Calculated properties

We ran PBE+D3(BJ) on MoCTe (space group Cmc2$_{1}$, #36) and found that its V/N is 16 Å³ per atom.
We ran DFT-r2SCAN on a sheet of Bi3AsSe3Te3 (remark: doubtful) and found that its CBM depth below vacuum is 4.7 eV.